Calculated properties

trigonal ZnHgTe2 (space group P3m1) by HSE06 → mean atomic volume 32.2 Å³/atom
hexagonal Sc2SbBi (space group P63/mmc), at 1.5 GPa by SevenNet-0 (machine-learned potential) → mean atomic volume 26.0 Å³/atom
monoclinic LaYTl2Te4 (space group P2/m) by r2SCAN+SOC → mean atomic volume 36.5 Å³/atom
SnGe (space group R-3m), at 1 GPa by MS0 → mean atomic volume 28.4 Å³/atom
CsNO2 (space group Amm2) by HSE06 → mean atomic volume 21.3 Å³/atom
cubic Ba2RuZnO6 (space group Fm-3m), -1% uniaxial strain along [111] by CHGNet 0.3.0 (machine-learned potential) (remark: not the ground state) → mean atomic volume 13.6 Å³/atom
Dy2CuAu (space group Fm-3m) by r2SCAN → mean atomic volume 22.1 Å³/atom
Ga5AlP2As4 (space group R3), +2.4% uniaxial strain along [1-100] by r2SCAN → mean atomic volume 22.2 Å³/atom
tetragonal SrZrPd2 (space group P4/mmm), -1.5% biaxial strain in the (001) plane by r2SCAN (remark: doubtful: the k-mesh, or the interpolation on it, may be too coarse) → mean atomic volume 21.7 Å³/atom
rhombohedral Pb2CdSnSe4 (space group R3m), -1.6% uniaxial strain along [0001] by SCAN+rVV10 → mean atomic volume 26.6 Å³/atom
cubic Li2MgCd (space group Fm-3m) by LDA → mean atomic volume 16.8 Å³/atom
trigonal KLiZnTe2 (space group P3m1) by r2SCAN → mean atomic volume 29.4 Å³/atom
chalcopyrite MgSiN2 (space group I-42d) by r2SCAN → mean atomic volume 10.5 Å³/atom
hexagonal Y2Cu2Te (space group P-6m2) by HSEsol → mean atomic volume 22.6 Å³/atom
trigonal Ca2H2O2ClBr (space group P3m1) by HSE06 → mean atomic volume 16.9 Å³/atom
tetragonal Al3InTe4 (space group I-42m) by HISS → mean atomic volume 29.4 Å³/atom